First-principles data

Compound; Space group; Case; Functional; Remark; Vacuum work function [eV]
SrLa2; I4/mmm; (110) surface, 7.9 Å film; r2SCAN+SOC; -; 2.67
NTi3Zn(10-10) surface; P6_3/mmc, no. 194; 4.9 Å film; DFT (PBEsol); -; 4.29
CuNi; -; thin film exposing the (001) face, about 8 Å thick ({10-11} on the underlying hexagonal axes), with Pt for the outermost Cu; DFT (PBEsol); doubtful: the cells may differ in a second way, such as a distortion that only some of them made, so their differences needn't come from the stated change; 5.62
D019 SnTi3(0001) surface; -; 4.7 Å film; r2SCAN meta-GGA; -; 4.28
OSc2Sn2Ti2(100) surface; I4/mmm, no. 139; 10.3 Å film; r2SCAN meta-GGA; -; 3.71
PtSeSn; -; thin film exposing the (100) face, about 9 Å thick, with Pb for the outermost Sn; v2-sregTM; -; 4.57
CHf2Zn(10-10) surface; P6_3/mmc, no. 194; 14.0 Å film; r2SCAN+SOC; -; 3.88
Rh3Ga; -; (111) film, about 13 Å thick, with In for the outermost Ga; DFT (PBEsol); -; 4.82
MgLa2Y; C2/m; (100) surface, 10.5 Å film; r2SCAN meta-GGA; -; 3.05
ClZr; -; isolated sheet; SOGGA; -; 4.38
NbW2; Cmmm; (100) surface, 9.6 Å film; HSE06 hybrid DFT; -; 4.21
Hf4NiSn(101) surface; P4/mcc, no. 124; 4.2 Å film; vdW-DF3-opt2; -; 4.25
Pt4Pd5Zn4; I4/m; (110) surface, 13.7 Å film; r2SCAN meta-GGA; -; 4.98
Ag2Ca3Zn(100) surface; Cmmm, no. 65; 12.8 Å film; rev-vdW-DF2; -; 3.11
In3LaY2(110) surface; P4/mmm, no. 123; 5.3 Å film; r2SCAN meta-GGA; -; 3.29
Al2CIn(10-10) surface; P6_3/mmc, no. 194; 13.5 Å film; DFT-LDA; -; 3.65